Simulation summary

crystal, symmetry, system, theory, defect formation enthalpy ΔHf [eV]
LiPb2NiO6, P1, "neutral vacant O site (VO), O-rich chemical potentials", DFT (r2SCAN), 1.6
HgSnS3, P2_1/m, "neutral vacant Hg site (VHg), Hg-rich chemical potentials", DFT (r2SCAN), 2.0
Y12Co5Bi, Immm, "neutral vacant Y site (VY), Y-rich chemical potentials", DFT (r2SCAN), 2.2
Sc2Zr3N4, C2/m, "neutral vacant N site (VN), N-rich chemical potentials", DFT (r2SCAN), 4.4
Ba3LaO4, C2/m, "neutral vacant O site (VO), O-rich chemical potentials", DFT (r2SCAN), 6.7
MgHgTe2, R3m, "neutral vacant Hg site (VHg), Hg-rich chemical potentials", DFT (r2SCAN), 1.9
Gd3InO6, Ia-3, "neutral vacant O site (VO), O-rich chemical potentials", DFT (r2SCAN), 5.2
MgHgS2, I-42d, "neutral vacant S site (VS), S-rich chemical potentials", hybrid DFT (HSE06), 2.4
Mn2ScO4, Imma, "neutral vacant O site (VO), O-rich chemical potentials", DFT (r2SCAN), 4.3
Rh3Pd, P4/mmm, "neutral vacant Pd site (VPd), Pd-rich chemical potentials", DFT (r2SCAN), 1.4
HfAu2Zn, Fm-3m, "neutral vacant Zn site (VZn), Zn-rich chemical potentials", DFT (r2SCAN), 1.3
CuInSnSe4, I-4, "neutral vacant In site (VIn), In-rich chemical potentials", DFT (r2SCAN), 3.6
Sr2NiNbO6, I4/m, "neutral vacant O site (VO), O-rich chemical potentials", DFT (r2SCAN), 1.9
Ag2SnTe3, Cc, "neutral vacant Ag site (VAg), Ag-rich chemical potentials", DFT (r2SCAN), 0.4
B2 YIr, Pm-3m, "neutral Y vacancy, Y-rich", DFT (r2SCAN), 4.4
K2CuTaSe4, Fddd, "neutral vacant Cu site (VCu), Cu-rich chemical potentials", DFT (r2SCAN), 1.5
Pb3SnO5, P21, "neutral O vacancy, O-rich", r2SCAN+rVV10, 2.4
La4Ga6O15, Ima2, "neutral vacant O site (VO), O-rich chemical potentials", hybrid DFT (HSE06), 4.7
KCuO, Cmcm, "neutral O vacancy, O-rich", DFT (r2SCAN), 4.1
double perovskite Gd2MgIrO6, -, "neutral vacant O site (VO), O-rich chemical potentials", DFT (r2SCAN), 4.2
Zn2Si2As3P, C2, "neutral vacant Zn site (VZn), Zn-rich chemical potentials", r2SCAN+rVV10, 2.7
CaY2Te3, P-3m1, "neutral vacant Te site (VTe), Te-rich chemical potentials", r2SCAN+rVV10, 3.8
HgIn4Te3, P2/c, "neutral vacant Te site (VTe), Te-rich chemical potentials", r2SCAN+rVV10, 1.3
Cs2CaBr4, I4/mmm, "neutral vacant Ca site (VCa), Ca-rich chemical potentials", r2SCAN+rVV10, 7.9
Ni2GaS3, Pnma, "neutral vacant S site (VS), S-rich chemical potentials", DFT (r2SCAN), 2.7
Hf3SnO8, P2, "neutral vacant Hf site (VHf), Hf-rich chemical potentials", DFT (r2SCAN), 16.8
lithium nickel orthosilicate, Pmn2_1, "neutral vacant O site (VO), O-rich chemical potentials", r2SCAN+U, 5.8
In3AlN4, Pmn2_1, "neutral vacant Al site (VAl), Al-rich chemical potentials", DFT (r2SCAN), 8.4
Cu2CdGeTe4, I-42m, "neutral Te vacancy, Te-rich", r2SCAN+rVV10, 2.0
ZnHf6N4, Cmcm, "neutral vacant N site (VN), N-rich chemical potentials", DFT (r2SCAN), 3.4
Cd2TeO5, C2/c, "neutral vacant O site (VO), O-rich chemical potentials", DFT (r2SCAN), 1.9
InSbS4, P2/m, "neutral vacant S site (VS), S-rich chemical potentials", r2SCAN+rVV10, 0.6